Q: What does DFT-r2SCAN give for CsTmO2 (space group R-3m) (on the lattice of RbTmO2)?
A: The max. atomic spin moment ms is 1.893 μ_B.

Q: What does vdW-DF2 give for Fe3Co3Cu4 (space group P3m1) (using the Fe3Co3Pd4 cell parameters)?
A: The net magnetization is 1.3 μB/atom.

Task: estimate the DFT-PBEsol result for Ni6ZnIn (space group P-6m2) (FM state).
Answer: net magnetization 0.2 μB/atom

Q: What does DFT-r2SCAN give for CoPd3Fe3 (space group R3m)?
A: The net magnetization is 1.7 μB/atom.